DFT results

compound & space group & case & method & remark & Seebeck coefficient at 900 K (doping 1e+18 per cm³) [μV/K] & Seebeck coefficient at 900 K (doping 1e+19 per cm³) [μV/K] & Seebeck coefficient at 900 K (doping 1e+20 per cm³) [μV/K] & Seebeck coefficient at 900 K (doping 1e+21 per cm³) [μV/K] \\
\hline
yttrium tungsten carbide (YWC$_{2}$) & Pnma & n-type carriers & r2SCAN with spin–orbit coupling & The undoped crystal's own electrons and holes change the coefficient by 10 μV/K or more up to 10²¹ per cm³ at 300 K, up to 10²¹ at 600 K and up to 10²¹ at 900 K, and the second set's often at heavier doping and lower temperature too. Those values, of which some even have their sign reversed, hang on the overlap, and on giving electrons and holes the same relaxation time. r2SCAN can close a real gap. HSE06 gives these bands no gap & -4 & -4 & -3 & -4 \\